DFT results

DFT-r2SCAN run on Co₂MgSi in #123 finished: volume per atom = 11.8 Å3/atom
DFT-HSE06 run on CuHo₃GeS₇ in #173 (remark: 4f levels left out) finished: computed E_gap = 2.77 eV
r2SCAN+U run on W₂Y₂O₇ in #12 (remark: the magnetic order is undecided) finished: largest atom-resolved magnetic moment = 1.46 μ_B, net magnetization = 0.00 T, E(lowest non-FM order) − E(FM) = -7 meV per magnetic atom
DFT-r2SCAN run on (310)-oriented Ga₃Fe₂Mn surface in #12 finished: work function φ = 4.60 eV
DFT-r2SCAN run on (100)-oriented Zn₅V₄ surface in #139 finished: specific surface energy = 1.79 J/m2
DFT-r2SCAN run on SbSiTe3 in R-3, (0001) surface finished: ionization potential = 5.04 eV
DFT-HSE06 run on Ca₂SbH in #129 finished: computed E_gap = 1.00 eV
r2SCAN+rVV10 run on BiSb₃Se₆ in #11 finished: volume per atom = 28.4 Å3/atom
DFT-r2SCAN run on Ir₂Ba₄O₉ in #194 finished: enthalpy of formation = -2.08 eV per atom
DFT-r2SCAN run on ZnMg₂As₂ in #156 finished: volume per atom = 19.9 Å3/atom
DFT-HSE06 run on SrTe2 in I4/mcm finished: computed smallest valence-to-conduction band separation at the same k-point = 2.05 eV
PBEsol+DMFT at 600 K with a fixed double counting run on Fe2B7 in Pbam finished: proportion of states on the magnetic ions at the poorer edge of the DMFT band gap, defined as 0 if the gap is absent or set by a broad band = 0.00 %, DMFT average long-lived local moment per Fe atom = 0.35 μ_B
r2SCAN+DMFT at 600 K with a fixed double counting, paramagnetic run on NiLaPN in #129 finished: DMFT gap in the paramagnetic phase = 0.0 eV, m*/m_band (DMFT) = 1.11
DFT-r2SCAN run on (010)-oriented CuRbO₂ surface in #63 finished: specific surface energy = 0.32 J/m2
r2SCAN+rVV10, harmonic run on CuNbF6 in P42/mcm finished: r2SCAN frequency of the lowest optical mode at Γ (negative values denote imaginary frequencies) = -38 1/cm, largest vibrational wavenumber at the Brillouin-zone centre (r2SCAN, LO shift omitted) = 637 1/cm, r2SCAN minimum phonon frequency ω_min over cell-doubling modes (< 0 if imaginary) = -49 1/cm, largest imaginary phonon frequency (r2SCAN, given as negative, 0 if none) = -49 1/cm, highest r2SCAN phonon frequency = 684 1/cm
DFT-r2SCAN run on Ti2SnO6 in P42/mnm finished: calculated density = 5.22 g cm⁻³, energy above the convex hull of competing phases = 39 meV atom⁻¹, cohesive energy of the solid = 6.10 eV per atom